Computed values

hexagonal MoCo3 (P63/mmc), lattice parameters set to MoRh3 values
functional: HSE
computed energy band gap: 0.00 eV